Computed values

Task: estimate the LDA result for ZnIn2TiN4 (P-6m2) (remark: doubtful: it includes the strain energy of another functional's geometry).
Answer: formation energy -0.53 eV per atom